DFT results

AcNpO4 (space group C2/c, monoclinic) was studied in r2SCAN+U, where its first-neighbor distance r(Np–O) equals 2.05 Å and its first-neighbor distance r(Ac–O) equals 2.55 Å. Within DFT-r2SCAN, C15 HfCo2 (space group Fd-3m) is found to have a Co–Co nearest-neighbor distance of 2.44 Å and a first-neighbor distance r(Hf–Co) of 2.86 Å. Within DFT-r2SCAN, Y2MgC (space group P63/mmc) is found to have a first-neighbor distance r(Y–C) of 2.47 Å and a Mg–Mg nearest-neighbor distance of 3.58 Å. Within DFT-r2SCAN, SrPdAuSi2 (space group I-4m2) is found to have a Si–Si nearest-neighbor distance of 2.43 Å, a first-neighbor distance r(Au–Si) of 2.54 Å, a first-neighbor distance r(Pd–Si) of 2.54 Å and a first-neighbor distance r(Sr–Si) of 3.32 Å. orthorhombic PdSi was studied in DFT-r2SCAN, where its first-neighbor distance r(Pd–Si) equals 2.44 Å. Co2ZrIn (space group Fm-3m) was studied in DFT-r2SCAN, where its first-neighbor distance r(Co–In) equals 2.73 Å and its first-neighbor distance r(Co–Zr) equals 2.73 Å. Within DFT-r2SCAN, Sc2Pd3 (space group Cmcm, orthorhombic) is found to have a first-neighbor distance r(Sc–Pd) of 2.67 Å. LaNi3CuAl (space group P2/m) was studied in DFT-r2SCAN, where its first-neighbor distance r(Ni–Al) equals 2.47 Å, its Ni–Ni nearest-neighbor distance equals 2.48 Å, its first-neighbor distance r(Ni–Cu) equals 2.54 Å and its first-neighbor distance r(La–Ni) equals 2.89 Å. BaCuCrTe3 (space group Cmcm, orthorhombic) was studied in r2SCAN+rVV10, where its first-neighbor distance r(Cu–Te) equals 2.58 Å, its first-neighbor distance r(Cr–Te) equals 2.83 Å and its first-neighbor distance r(Ba–Te) equals 3.49 Å. Within r2SCAN+rVV10, LaAgSnSe3 (space group Pnma, orthorhombic) is found to have a first-neighbor distance r(Ag–Se) of 2.57 Å, a first-neighbor distance r(Sn–Se) of 2.79 Å and a first-neighbor distance r(La–Se) of 2.94 Å. MnFe3As4 (space group Pm, monoclinic) was studied in DFT-r2SCAN, where its first-neighbor distance r(Fe–As) equals 2.37 Å and its first-neighbor distance r(Mn–As) equals 2.44 Å. Sr2Pb3O8 (space group C2/m, monoclinic) was studied in DFT-r2SCAN, where its first-neighbor distance r(Pb–O) equals 2.16 Å and its first-neighbor distance r(Sr–O) equals 2.47 Å.